r2SCAN meta-GGA predicts that a neutral Co vacancy (site 2 of 2) in Co2NiCu (I-4m2) (32-atom cell, from the pure elements) has a formation energy of 1.63 eV.

PET-MAD-S 1.6 (machine-learned potential) gives a neutral Si-on-Ti antisite in Ti2Si3C5 (Imm2) (50-atom cell, from the pure elements) a formation energy of 0.05 eV.

DFT-LDA predicts that neutral interstitial germanium in MgCaGe (#129) (supercell size: 48 atoms, reference: pure elements) (remark: doubtful: it includes the strain energy of another functional's geometry) has a formation energy of 0.88 eV.

PET-OMAD-S (machine-learned potential) predicts that a neutral tin vacancy (10-fold site) in Sn<sub>5</sub>Ag (#69) (supercell of 24 atoms, under silver-rich conditions) has a formation energy of 0.49 eV.